Calculated properties

Compound, Symmetry, Method, Result
MgAu2Ga, Fm-3m, HSE06 hybrid DFT, E_f -0.39 eV per atom
Sn4N2TeSe, P-6m2, r2SCAN meta-GGA, crystallographic density D_x 7.090 g/cc; average nearest-neighbour interatomic distance 2.635 Å; unit-cell edge length a 3.762 Å; c-axis lattice parameter 13.56 Å; average distance from the N site to its 6 nearest neighbors 2.535 Å
Zn7BeSe7Te, P3m1, HSE06 hybrid DFT, crystallographic density D_x 5.157 g/cc; average nearest-neighbour interatomic distance 2.437 Å; unit-cell edge length a 4.016 Å; c-axis lattice parameter 26.44 Å; average distance from the Be site to its 4 nearest neighbors 2.363 Å
Mn5Al6, Immm, GGA-PBEsol, magnetic moment per atom 0.99 μ_B/atom